VCl4 (P21/c) / rev-vdW-DF2 (remark: open d shells are described poorly without a U) / d_min(Cl-V) 2.137 angstrom